Computed values

crystal & system & theory & remark & work function of the bare surface [eV] \\
\hline
clean Al(111) & ordered monolayer of the phosphonic acid C6H2F5O3P (R-PO(OH)2 → RPO3H* + ½ H2, R = pentafluorophenyl), 4.15 × 10¹⁴ molecules/cm², 2 per cell & optB88-vdW on rev-vdW-DF2 geometries & not checked against measurements; noisy by about 0.05 eV & 4.21 \\
clean Ir(111) & ordered monolayer of the phosphonic acid C8H19O3P (R-PO(OH)2 → RPO3* + H2, R = octyl), 4.49 × 10¹⁴ molecules/cm², 2 per cell & BEEF-vdW on rev-vdW-DF2 geometries & not checked against measurements & 5.72 \\